formula & symmetry & system & theory & remark & result & lab value \\
\hline
LiCdBO3 & P-1 & (001) surface, 16.5 Å film & BEEF-vdW & - & ionization potential 6.18 eV & - \\
zinc diarsenide (ZnAs$_2$) & P4$_3$2$_1$2 & (001) slab, film thickness 9.7 Å & MS0 & - & electron affinity 3.50 eV & - \\
Mo$_3$WP$_6$Sb$_2$ & Cm & - & PET-OMAD-S (machine-learned potential) & - & formation energy -0.38 eV per atom & - \\
Sn$_2$Pd$_4$La(100) & P4$_2$/mnm & film thickness 4.0 Å & MS0 & doubtful: it includes the strain energy of another functional's geometry & surface energy 1.42 J/m² & - \\
NiAl2O4 & I41/amd & - & AM05+U & - & spin polarisation near the Fermi level -100 %; largest spin moment on one atom 1.674 μB & - \\
Zn$_8$S$_2$TeSe$_5$ & Pm & - & evGW@r²SCAN & - & theoretical band gap 2.45 eV & - \\
NiMoNb$_2$Ti$_2$ & P4mm & - & DFT-PBEsol & - & density of states within about 0.4 eV of the Fermi level 1.077 states/eV per atom; shear modulus (Hill average) 38.22 GPa; Young's modulus (Hill average) 106.9 GPa; energy of mixing from Ti4MoNi and Nb4MoNi in the P4/mmm structure -19.51 meV/atom; Poisson's ratio (Hill average) 0.399; longitudinal speed of sound in a polycrystal 5.384 km/s & - \\
AuF2 & Cmce & sheet, 4 layers & HSE06+D3(BJ) & - & theoretical band gap 0.00 eV & - \\
ZnBa$_2$O$_3$ & C2/c & Sc$_{\mathrm{Ba}}$ (site 2 of 2), 1 of 8 replaced & r²SCAN+rVV10 & - & substitution energy 0.58 eV & - \\
OsSr$_2$H$_6$ & Fm-3m & neutral V$_{\mathrm{Os}}$, supercell size: 72 atoms, reference: pure elements & DFT-PBEsol & - & formation energy 6.36 eV & - \\
Ga$_8$P$_2$As$_4$BiSb & I-42m & - & PET-MAD-S 1.6 (machine-learned potential) & - & bulk modulus 61 GPa & - \\
TaTi3C4 & Cmmm & Hf substituting for Ti (site 1 of 2), 1 in 12 & vdW-DF2 & doubtful: it includes the strain energy of another functional's geometry & substitution energy 0.10 eV & - \\
Hg$_4$Ni & Im-3m & - & BEEF-vdW & - & density of states within about 0.4 eV of the Fermi level 0.299 states/eV per atom & - \\
NiTi$_2$P & P2$_1$/m & - & DFT-PBEsol & - & density of states within about 0.2 eV of the Fermi level 0.788 states/eV per atom & - \\
SnFeAg$_2$Se$_4$ & Pmn2$_1$ & substitutional vanadium impurity at the Sn site, 1 of 4 replaced & MACE-MPA-0 (machine-learned potential) & - & substitution energy -0.10 eV & - \\
PtPd$_2$NiY$_4$As$_4$ & Pm & - & DFT-HSE06 & - & theoretical band gap 0.00 eV & - \\
Al$_2$AgZr$_2$ & P4/mbm & - & DFT-PBEsol & - & elastic constant C33 171.1 GPa; elastic constant C44 104.5 GPa; Poisson's ratio (Hill average) 0.237; longitudinal speed of sound in a polycrystal 5.895 km/s; transverse speed of sound in a polycrystal 3.460 km/s; elastic Debye temperature 430.4 K & - \\
Al$_5$Zn$_2$Ba(010) & Immm & film thickness 11.0 Å & DFT-PBEsol & - & theoretical band gap 0.00 eV & - \\
MgZnO2 & Pna21 & (100) surface, 5.7 Å film & MACE-MPA-0 (machine-learned potential) & - & surface energy 1.05 J/m² & - \\
vacancy-ordered double perovskite cesium hexabromotellurate(IV) & - & Cl$_{\mathrm{Br}}$, 1 of 24 replaced & DFT-r2SCAN & - & substitution energy -0.23 eV & - \\
davemaoite (monocalcium silicate) & Pm-3m & Fe$_{\mathrm{Si}}$, 1 of 8 replaced & DFT-PBEsol & doubtful: the cell isn't fully relaxed & net spin moment of the cell 2 μB; largest spin moment on one atom 1.519 μB & - \\
discandium trisulfide (Sc$_2$S$_3$) & C2/c & - & SevenNet-0 (machine-learned potential) & - & formation energy -1.91 eV per atom & Sc2S3 (Fddd): formation enthalpy -1171.5 kJ/mol (298 K) \\
MoSmO$_4$Cl & C2/m & - & DFT-r2SCAN & - & largest spin moment on one atom 4.845 μB & - \\
SnGe$_5$ & Cmc2$_1$ & - & vdW-DF-C09 & doubtful: it includes the strain energy of another functional's geometry & formation energy 0.04 eV per atom & - \\